DFT results

When C15 Al2Ca in Fd-3m, #227 is calculated with r²SCAN, the reflectance trough wavelength is 540 nm and the R at the reflectance dip is 48 %. We ran r²SCAN on Cu6YSi2 in P4/mmm, #123 and found that its reflectance trough wavelength is 430 nm and its R at the reflectance dip is 45 %. When RbTl4F12 in Im-3m is calculated with r²SCAN, the reflectance trough wavelength is 560 nm and the R at the reflectance dip is 0.0 %. When PdRuZr2 in P4/mmm, #123 is calculated with r²SCAN, the reflectance trough wavelength is 410 nm and the R at the reflectance dip is 40 %. We ran r²SCAN on Rh5Ru in P4/mmm, #123 and found that its reflectance trough wavelength is 400 nm and its R at the reflectance dip is 74 %. When Al4InAg3Sr2 in P-4m2, #115 is calculated with r²SCAN, the reflectance trough wavelength is 430 nm and the R at the reflectance dip is 47 %. We ran r2SCAN+rVV10 on AgTe2Se3 in Immm and found that its reflectance trough wavelength is 690 nm and its R at the reflectance dip is 70 %. When Au4Sr in I4/mmm, #139 is calculated with r²SCAN, the reflectance trough wavelength is 670 nm and the R at the reflectance dip is 51 %. When YAgAuSi2 in I-4m2 is calculated with r²SCAN, the reflectance trough wavelength is 610 nm and the R at the reflectance dip is 45 %. When AuAl in P21/m is calculated with r²SCAN, the reflectance trough wavelength is 520 nm and the R at the reflectance dip is 58 %. We ran r²SCAN on SrScPt2Ga in I-4m2 and found that its reflectance trough wavelength is 450 nm and its R at the reflectance dip is 35 %. We ran r²SCAN on LiCa2Pt4Ge3 in P-4m2 and found that its reflectance trough wavelength is 400 nm and its R at the reflectance dip is 36 %.